DFT results

With r2SCAN, we obtain for LaLuRh6B4 in P6/mmm a density of states within about 0.4 eV of the Fermi level of 0.346 states/eV per atom.